amorphous Ga-Zn mixed oxide with a molar Ga-to-Zn ratio of 1:1, Zn atom (bonded to 3 O and 1 H; to 4 O without the defect; 1.83 Å from the defect) at an O vacancy holding two H (charge 0; as two H on metals; the missing O was bonded to 2 Ga and 2 Zn; nearest metals Ga at 1.9 Å, Zn at 2.3 Å, Zn at 2.7 Å, Zn at 3.0 Å and Ga at 3.0 Å) by HSE06 on r2SCAN geometries (remark: such values missed their lab check; a learned potential made the glass) -> quadrupole coupling C_Q of ⁶⁷Zn 25.0 MHz
Mg2Rh5GeB2 (P4/mbm), r²SCAN geometry by DFT-r2SCAN -> product ρλ of resistivity and mean free path (constant mean free path, along a) 35.7 ×10⁻¹⁶ Ω m², product ρλ of resistivity and mean free path (constant mean free path, along c) 22.0 ×10⁻¹⁶ Ω m², product ρλ of resistivity and mean free path (constant mean free path, from the conductivity's mean over directions) 29.6 ×10⁻¹⁶ Ω m²
reaction Ru(Me-amd)2(CO)2* → Ru(Me-amd)2(CO)* + CO* on Al-terminated RuAl(100), Me-amd: N,N'-dimethylacetamidinate by optB88-vdW//rev-vdW-DF2 (remark: the same calculation in rev-vdW-DF2 missed its lab check; DFT didn't follow the whole path) -> activation barrier from the adsorbed reactant 0.99 eV, energy of the transition state relative to the gas-phase reactant -1.44 eV
near-interface hydrogen interstitial in a-HfO2/ML-WSe2, 0.4 Å into the monolayer WSe2 from interface 1, bonded to 1 O at charge +1, bonded to 1 Hf at charge -1 by TASK (remark: one site in one model; its depth differs with its charge; the same calculation in HSE06 missed its lab check) -> effective correlation energy U (charge 0) -3.04 eV
gas-phase reaction GaCl2(OiPr) → GaCl(OiPr) + Cl by a collision-limit estimate on ωB97M(2)//PBE0-D3(BJ) (remark: not checked against measurements) -> log10 of an upper bound on the high-pressure rate constant in s⁻¹ (200 °C) -28.9, log10 of an upper bound on the high-pressure rate constant in s⁻¹ (300 °C) -20.9, log10 of an upper bound on the high-pressure rate constant in s⁻¹ (400 °C) -15.3
bare Ir(111) slab, N atom (bonded to 2 C and Si, and to Ir of the surface; one of 2 alike) of intact adsorbed SiMe2(NMe2)2, adsorbed at an areal density of 0.98/nm² by r2SCAN+rVV10 -> bond length N-C 1.49 Å, bond length N-Si 1.81 Å, bond length N-Ir (to the surface) 2.28 Å, height above the adsorbate-free surface's top heavy atom 2.4 Å
a-InGaZnO (In:Ga:Zn = 2:1:1), O atom (bonded to 2 Ga and 2 Zn; to 1 Ga and 3 Zn without the defect; 2.69 Å from the defect) at an O vacancy holding two H (charge 0; as two H on metals; the missing O was bonded to 2 Ga and 1 Zn; nearest metals Ga at 1.9 Å, Zn at 1.9 Å, Ga at 2.2 Å, Ga at 2.8 Å and In at 3.6 Å) by LAK on r2SCAN geometries (remark: such values missed their lab check; a learned potential made the glass; includes a lasting rearrangement of the glass; the sign means little, as η is near 1) -> quadrupole coupling C_Q of ¹⁷O -2.12 MHz
isolated neutral Si–As atom pair, collision: head-on, energy: CM frame, electronic state: lowest found by scalar-relativistic r2SCAN (remark: not checked against measurements) -> distance of closest approach (at 1000 eV) 0.4869 Å, distance of closest approach (at 3000 eV) 0.3216 Å
NiSi2 (Fm-3m), off-center C on the Ni site by DFT-PBEsol (remark: not checked against measurements; the real crystal may never be dilute in its defects) -> formation energy relative to that of C's most stable site (extreme Ni-rich limit, where a native defect costs no energy) 0.00 eV, formation energy relative to that of C's most stable site (extreme Si-rich limit, where a native defect costs no energy) 0.00 eV, formation energy relative to that of C's most stable site (chemical potentials midway between their two extremes) 0.00 eV
formation of [Ga(C4H4O4)(H2O)5]⁺ and H2O from [Ga(H2O)6]³⁺ and C4H4O4²⁻ in aqueous solution, ligand, in any protonation state: succinate by ωB97M-V/SMD//B3LYP-D4 with no outer waters (remark: this method missed its lab check; the method's mean absolute error on like measurements is 8.1 log units) -> log10 of the binding constant at 25 °C 22.2, standard Gibbs energy of reaction at 25 °C -126.7 kJ/mol
TS2 for Si–N bond cleavage in SiF3–N(SiH3)2 (silicon nitride cluster model) by NH2O⁻ in water, 3 further explicit waters, etchant at 1 mol/L, associative path; at this point: Si-O forms and H transfer by B3LYP-D4/C-PCM -> Si-N distance (bond to the leaving group) 1.738 Å, magnitude of the imaginary frequency 77 cm-1, Si-O distance (forming bond) 2.923 Å, angle between the forming bond and the bond to the leaving group 176 degrees
amorphous organosilicate dielectric (SiCOH) averaging 0.33 methyl groups per silicon atom (simulated as Si30C10O55H30), reaction Si-O + HF → Si-F + H-O of one molecule with one Si-O bond, one representative site, d(Si–O) = 1.6 Å, ∠Si–O–Si = 164°, attacked Si bound to 4 O, leaving O to 2 Si by transition-state theory on r2SCAN+rVV10 (remark: not checked against measurements; the glass is a bond-switching model; the highest of 2 saddles; a higher saddle may lie on the way; no tunnelling or back reaction) -> log10 of the prefactor in s⁻¹ (including the zero-point term, 25 °C) 12.9, log10 of the rate constant in s⁻¹ (once the molecule is beside the bond, 400 °C) 1.8, log10 of the rate per bond in s⁻¹ (in equilibrium with the gas at 1 bar, 400 °C) -1.7, log10 of the prefactor in s⁻¹ (including the zero-point term, 400 °C) 12.3, log10 of the rate constant in s⁻¹ (once the molecule is beside the bond, 900 °C) 6.0, log10 of the rate per bond in s⁻¹ (in equilibrium with the gas at 1 bar, 900 °C) 1.3
OSG (SiCOH) with two methyl groups per three Si atoms (modeled as Si27C18O45H54), reaction Si-CH3 + HBr → Si-Br + CH4 of one molecule with one Si-CH3 bond, one typical bond, r = 1.83 Å, θ(Si–C–X) = 109°/110°/113°, nearest neighbors of attacked Si: 3 O and 1 C, of leaving C: 3 H and 1 Si by rev-vdW-DF2 on r2SCAN+rVV10 geometries (remark: not checked against measurements; the glass is a bond-switching model) -> energy of the molecule beside the bond before it reacts (relative to the free gas and the empty glass) -0.40 eV
CO adsorbed on Al/Co-terminated CoAl(110) by rev-vdW-DF2 -> zero-point energy change on adsorption 0.08 eV, net Bader charge on the adsorbate -0.33 e, work function change on adsorption (one adsorbate per 0.91 nm²) 0.23 eV, highest harmonic wavenumber of the adsorbate 1956 cm-1
Si(100) slab with F surface coverage of 3.4 atoms per square nanometre, built from the bare p(2×2) surface with buckled dimers, reaction HF(g) → F(surface) + 1/2 H2(g), A = 1.18 nm² per surface cell by rev-vdW-DF2//r2SCAN+rVV10 (remark: r2SCAN+rVV10 missed its lab check on metals) -> mean reaction energy (from zero up to this coverage) -1.88 eV
a-Al2O3 with an OH site density of 7.2 sites/nm², reaction O-H* + Ti(NMe2)4 → O-Ti(NMe2)3* + HNMe2 (Ti(NMe2)4 = tetrakis(dimethylamido)titanium), slab cell with a surface area of 1.11 nm² by ωB97M-V//r2SCAN+rVV10 (remark: r2SCAN+rVV10 missed its lab check on barriers; one patch of a glass that a learned potential made; other bonds change too; the slab has a lower form) -> activation barrier (from the adsorbed state) 0.49 eV, transition-state energy (relative to the separated reactants) -1.22 eV
polar o-phase (Pca21) ZrO2 (011) film with 8 layers of metal ions and vacuum on both sides, polar axis c, with 1 × (O²⁻ added on the positive face and O²⁻ taken off on the negative face) per 38 Å² cell by HSE06 on r2SCAN+rVV10 geometries (remark: not checked against measurements; it may have no barrier to the lower form; only metastable; the k-mesh can miss a band edge) -> ionisation energy (polarization's positive face) 7.63 eV, ionisation energy (polarization's negative face) 6.05 eV, electron affinity (polarization's positive face) 3.05 eV, electron affinity (polarization's negative face) 1.47 eV, calculated band gap (counting any surface states) 4.58 eV
gaseous RhOBr2, name: dibromooxorhodium by B2GP-PLYP-D3(BJ)//ωB97X-D3(BJ) (remark: not checked against measurements; spin-contaminated) -> anion vertical detachment energy 4.46 eV
methylated silica glass (SiCOH) with equal numbers of methyl groups and Si atoms (simulation cell Si22C22O33H66), reaction Si-O + H2 → Si-H + H-O of one molecule with one Si-O bond, for one reaction site picked to give a low-energy product, where O joining 2 Si at 135° is displaced from Si bonded to 3 O and 1 C, breaking a 1.63 Å bond by PBE0-D3(BJ) on r2SCAN+rVV10 geometries (remark: not checked against measurements; the glass is a bond-switching model) -> energy of the molecule beside the bond before it reacts (relative to the free gas and the empty glass) 0.22 eV
the reaction MoO2F2* → MoOF2* + O* on Mo(110) precovered with 10.7 H per nm², 1.12 nm² cell by optB88-vdW//rev-vdW-DF2 (remark: the same calculation in rev-vdW-DF2 missed its lab check on clean surfaces' barriers; only an estimate, as no saddle converged) -> activation barrier from the adsorbed reactant 0.37 eV, energy of the transition state relative to the gas-phase reactant -3.18 eV
amorphous In-Zn oxide (In:Zn = 1:1), O atom (bonded to 2 In and 2 Zn; 3.16 Å from the defect) at an O vacancy (charge +2; the missing O was bonded to 2 In and 1 Zn; nearest metals In at 2.1 Å, Zn at 2.2 Å, In at 2.3 Å, Zn at 2.9 Å and In at 2.9 Å) by HSE06 on r2SCAN geometries (remark: such values missed their lab check; a learned potential made the glass) -> quadrupole coupling C_Q of ¹⁷O -3.17 MHz
reduced-density amorphous InGaZnO4 (ρ = 5.24 g cm⁻³), O atom (bonded to 2 In, 1 Ga and 1 Zn; 2.86 Å from the defect) at an O vacancy holding one H (charge +1; as H on metal; the missing O was bonded to 2 In and 2 Zn; nearest metals Zn at 1.7 Å, In at 2.3 Å, Zn at 2.4 Å, In at 2.8 Å and Zn at 4.3 Å) by DFT-r2SCAN (remark: not checked against measurements; a learned potential made the glass; includes a lasting rearrangement of the glass; without the cell's charged background, about 0.2 eV higher per unit of positive charge; with the core hole its sign may differ) -> initial-state O 1s binding-energy shift (relative to its element's mean in the defect-free film) 0.84 eV, initial-state O 1s binding-energy shift (relative to the same atom without the defect) -0.31 eV
reaction Ru(C6H6)(chd)(g) + 24 O3(g) → Ru(s) + 12 CO2(g) + 7 H2(g) + 24 O2(g), chd: 1,3-cyclohexadiene by CCSD(T) with measured sublimation enthalpies -> reaction enthalpy at 298 K -87.32 eV
atomic fluorine adsorbed as a layer on Ni(111), lateral cell area: 0.85 nm² by RPBE//rev-vdW-DF2 (remark: not checked against measurements) -> mean formation energy per adsorbate (16.5 per nm², against F2(g)) -1.93 eV, mean formation energy per adsorbate (18.9 per nm², against F2(g)) -1.76 eV